Calculated properties

With r2SCAN, we obtain for the Al_Hf-Ti_Hf associate in monoclinic HfO2 (P2_1/c) (defect charge of -1) (remark: such values missed their lab check, which had only other elements) an initial-state Hf 4f core-level binding-energy shift relative to the perfect crystal (single atom 3.2 Å from the defect center, lower value of the 2 inequivalent sites at that distance) of -0.19 eV, an initial-state Hf 4f core-level shift (CLS, binding-energy scale) from pristine bulk for one atom in the shell 3.2 Å from the defect center, higher in value of the shell's 2 site classes of -0.08 eV, a Hf 4f initial-state CLS (binding-energy scale, perfect-crystal reference) of one atom at a distance of 4.5 Å from the defect centre of -0.35 eV and a Hf 4f initial-state CLS (binding-energy scale, perfect-crystal reference) of one atom at a distance of 5.2 Å from the defect centre of -0.36 eV. Calculations on Al on Si's site next to F on O's site in HfSiO4 (I41/amd) (charge 0) with r2SCAN (remark: such values missed their lab check, which had only other elements; the frozen core may make Hf's shifts 10 to 20% too large) yield a Hf 4f initial-state CLS (binding-energy scale, perfect-crystal reference) of one atom at a distance of 2.7 Å from the defect centre of 0.07 eV, a Hf 4f initial-state CLS (binding-energy scale, perfect-crystal reference) of one atom at a distance of 3.0 Å from the defect centre of 0.26 eV, a Hf 4f initial-state CLS (binding-energy scale, perfect-crystal reference) of one atom at a distance of 3.5 Å from the defect centre of -0.22 eV and an initial-state EB(defective) − EB(pristine) for Hf 4f, averaged over 2 atoms 3.9 Å from the defect center of -0.23 eV.